We ran r2SCAN on Cu5Pd2Rh (I4/mmm) and found that its Drude plasma energy ħΩ_p is 4.14 eV, its √⟨v_F²⟩ is 3.72 ×10⁵ m/s, its ρ0 × λ is 13.4 ×10⁻¹⁶ Ω m², its lowest plasma frequency ωp is 3.99 eV, its ωp,max is 4.41 eV and its ρλ product along the best axis is 11.5 ×10⁻¹⁶ Ω m².
We ran r2SCAN on La2Cu3Ga5 (P-4m2) and found that its Ga 4s orbital occupancy per atom is 1.1, its normalized first moment of the occupied Ga 4s projected density of states about EF is -6.47 eV, its Ga 4p orbital occupancy per atom is 2.2 and its normalized first moment of the occupied Ga 4p projected density of states about EF is -3.13 eV.
We ran r2SCAN+rVV10 on C11H11NO6 (P-1) and found that its effective mass of holes in a direction inclined at 2° to [1−1−1] is 1.3 m0 and its effective mass of holes in a direction inclined at 26° to [111] is 27 m0.
When Ag4Mg (Immm) is calculated with r2SCAN, the product of resistivity and electron mean free path along the least favourable axis is 10.2 ×10⁻¹⁶ Ω m².
When BaPdGaSn (R3m) is calculated with r2SCAN, the absorption cross section per particle volume (C_abs/V) for a small sphere immersed in water, 400 to 700 nm is 22 μm²/μm³ and the absorption cross section per particle volume (C_abs/V) for a small sphere immersed in water, 700 to 1350 nm is 6.8 μm²/μm³.
We ran r2SCAN+U on Br5Ce4Re (C2/m) and found that its Ce 5d orbital occupancy per atom is 1.9, its normalized first moment of the occupied Ce 5d projected density of states about EF is -2.87 eV, its Ce 4f orbital occupancy per atom is 1.2, its normalized first moment of the occupied Ce 4f projected density of states about EF is -1.09 eV, its Re 5d orbital occupancy per atom is 6.1 and its normalized first moment of the occupied Re 5d projected density of states about EF is -1.74 eV.
We ran r2SCAN on AgHfNSc2 (P4/mmm) and found that its minimum Sc–N interatomic distance is 2.20 angstrom, its minimum Hf–N interatomic distance is 2.21 angstrom and its minimum Hf–Ag interatomic distance is 3.11 angstrom.
When K2NpSbTe4 (P2/m) is calculated with r2SCAN+rVV10, the atomic volume is 36.0 Å³/atom.
When MoRuTaTi (P4mm) is calculated with r2SCAN, the Fermi-level DOS projected onto Ti 3d orbitals (per eV per Ti atom) is 0.47, the Fermi-level DOS projected onto Ta 5d orbitals (per eV per Ta atom) is 0.41, the Fermi-level DOS projected onto Mo 4d orbitals (per eV per Mo atom) is 1.27 and the Fermi-level DOS projected onto Ru 4d orbitals (per eV per Ru atom) is 0.49.
We ran r2SCAN with spin–orbit coupling on Cs2Ga9Rb (I-4m2) and found that its valence-band spin splitting is 30 meV and its spin-splitting energy ΔE (CB) is 2 meV.
When MgNi2 (P63/mmc) is calculated with r2SCAN, the Drude plasma energy ħΩ_p is 4.06 eV, the √⟨v_F²⟩ is 2.59 ×10⁵ m/s, the ρ0 × λ is 10.8 ×10⁻¹⁶ Ω m², the lowest plasma frequency ωp is 3.54 eV, the ωp,max is 4.30 eV and the ρλ product along the best axis is 9.70 ×10⁻¹⁶ Ω m².
When AuSn4 (I4_1/a) is calculated with r2SCAN, the average QTAIM charge of Au is -0.89 e and the average QTAIM charge of Sn is 0.22 e.
We ran r2SCAN on AgAu4Ca3 (P4/mmm) and found that its wavelength of the reflectance dip is 700 nm and its minimum reflectance of the dip is 55 %.
We ran r2SCAN on B2LaRh2 (I4/mmm) and found that its unscreened plasma energy of the conduction electrons is 4.18 eV, its minimum unscreened plasma energy over polarizations is 3.68 eV, its lowest plasmon frequency is 13.45 eV, its αs (opaque sample) is 50 %, its visible transmittance T_vis at a film thickness of 10 nm is 28 % and its spectral extent of optical hyperbolicity is 0.00 eV.
We ran r2SCAN on CuIn3Pt2Y3 (P-62m) and found that its elastic tensor component C11 is 161 GPa, its elastic tensor component C12 is 63.3 GPa, its elastic tensor component C13 is 85.2 GPa, its elastic tensor component C33 is 119 GPa and its elastic tensor component C44 is 61.8 GPa.
We ran r2SCAN on Co2FeSc2 (Immm) and found that its ΔEf is -0.19 eV/atom.